compound, space group, functional, calculated band gap [eV]
AgGaGe2O6, C2/c, HSE06 hybrid DFT, 2.8
SrZnCo(PO4)2, P-1, r²SCAN+U, 3.5